LDA gives Zn substituting for Ni in MnNiN2 (I-42d) (1 in 8) (remark: doubtful: it includes the strain energy of another functional's geometry) a substitution energy E_sub of 0.32 eV.
r²SCAN gives Mn substituting for Zn in stannite-type Cu2ZnGeSe4 (1 out of 4) a substitution energy E_sub of -0.21 eV.
GGA-PBEsol predicts that Si substituting for C in Ti3AuC (Cmcm) (1 out of 6) has a substitution energy E_sub of 2.69 eV.
SevenNet-0 (machine-learned potential) gives Ta substituting for Zr (site 2 of 3) in Zr3W3Al2C4 (P3m1) (1 out of 12) a substitution energy E_sub of 0.10 eV.
r²SCAN gives Bi substituting for Si (3-fold site) in Ba2Si (P31m) (1 out of 9) a substitution energy E_sub of -1.58 eV.
N12 gives N substituting for O (2-fold site) in LiNbO3 (Pm) (1 out of 18) (remark: doubtful: it includes the strain energy of another functional's geometry) a substitution energy E_sub of 5.42 eV.
PET-OMat-S (machine-learned potential) gives Ge substituting for Si (site 2 of 2) in BaSi2 (R-3m) (1 in 16) a substitution energy E_sub of -0.11 eV.
r2SCAN+SOC predicts that a substitutional In dopant (12-fold site) in β-W (1 out of 32) (remark: doubtful: it includes the strain energy of another functional's geometry) has a substitution energy E_sub of 1.82 eV.
optB88-vdW predicts that Sb substituting for S in 1T-NbS2 (P-3m1) (1 in 18) (remark: doubtful: it includes the strain energy of another functional's geometry) has a substitution energy E_sub of 2.28 eV.
PBEsol+D3(BJ) predicts that S substituting for N (next to 3 Al and 1 Ga) in GaAl3N2P2 (Cm) (1 out of 8) (remark: doubtful: it includes the strain energy of another functional's geometry) has a substitution energy E_sub of 0.23 eV.
HSE gives Ba substituting for Y in KYSiS4 (P21) (1 out of 4) a substitution energy E_sub of 2.73 eV.
rMS-RPBEl gives Cs substituting for K (12-fold site) in K8Na3Tl13 (R-3m) (1 out of 8) (remark: doubtful: it includes the strain energy of another functional's geometry) a substitution energy E_sub of 0.21 eV.
SevenNet-0 (machine-learned potential) predicts that Zn substituting for Li in LiSb3O8 (P21/c) (1 out of 4) has a substitution energy E_sub of 1.00 eV.
r²SCAN predicts that Sb substituting for Sn in ScAgSn (P63mc) (1 in 12) has a substitution energy E_sub of -0.03 eV.
HSE gives Al substituting for Pb (6-fold site) in PbS (P21/m) (1 out of 16) (remark: doubtful: it includes the strain energy of another functional's geometry) a substitution energy E_sub of -0.54 eV.
HSE gives Ga substituting for Sn (5-fold site) in Sr2Rh4Sn3Sb (C222) (1 out of 9) a substitution energy E_sub of -0.01 eV.
HSE predicts that Ge substituting for Sn in A15 V3Sn (1 out of 8) (remark: doubtful: it includes the strain energy of another functional's geometry) has a substitution energy E_sub of -1.11 eV.
r²SCAN gives Al substituting for Ge in K2Cu2GeS4 (P2/c) (1 out of 4) a substitution energy E_sub of -1.78 eV.
r²SCAN predicts that Ti substituting for Y in Y2Pt9Sb (P4/mmm) (1 out of 4) has a substitution energy E_sub of 0.73 eV.
SOGGA gives Cu substituting for Fe in FeAlGe (P42/mmc) (1 out of 8) (remark: doubtful: it includes the strain energy of another functional's geometry) a substitution energy E_sub of 0.88 eV.
LDA gives Mg substituting for Ag in Pt6AgSn (P4/mmm) (1 out of 4) (remark: doubtful: it includes the strain energy of another functional's geometry) a substitution energy E_sub of -2.74 eV.
SevenNet-l3i5 (machine-learned potential) predicts that Cr substituting for Ge in chalcopyrite ZnGeAs2 (I-42d) (1 out of 8) has a substitution energy E_sub of 0.57 eV.
GGA-PBEsol gives Sn substituting for Fe in Rb3FeO3 (C2/m) (1 in 6) a substitution energy E_sub of 0.19 eV.
GGA-PBEsol predicts that K substituting for Y (8-fold site) in Y5Ge3 (P63/mcm) (1 out of 20) has a substitution energy E_sub of 2.38 eV.